Simulation summary

At the BLYP level, Sc4Al3N7 (R-3m) (-1% biaxial strain in the (0001) plane) shows a theoretical lowest direct bandgap of 1.550 eV.

At the GLLB-SC level, monoclinic ordered Sn0.25Si0.75O2 (C2/m, monoclinic) (+1% biaxial (100) strain at constant perpendicular cell length) shows a theoretical lowest direct bandgap of 5.763 eV.

According to DFT (PBEsol), Hf2ZrTiO8 (Cm) (-3% biaxial strain in the (010) plane) has a theoretical lowest direct bandgap of 3.195 eV.

At the DFT-LDA level, trigonal Li2ZrN2 (P-3m1, trigonal) (+3% uniaxial deformation along [11-20], cell otherwise fixed) shows a theoretical lowest direct bandgap of 2.379 eV.

According to HSE06@PBE, wurtzite BeS (P63mc, hexagonal) has a theoretical lowest direct bandgap of 6.217 eV.

At the PBEsol+D3(BJ) level, In2AlP2As (P3m1) (on the lattice of In2GaP2As) shows a theoretical lowest direct bandgap of 0.736 eV.

At the HSE06 hybrid DFT level, Al3BSb2As2 (Pmm2) (remark: doubtful: the step to a band edge, which was taken from another method's bands, may not hold here) shows a theoretical lowest direct bandgap of 0.678 eV.

At the GW (G₀W₀@PBE) level, monoclinic YScSi2O7 (C2, monoclinic) shows a theoretical lowest direct bandgap of 7.673 eV.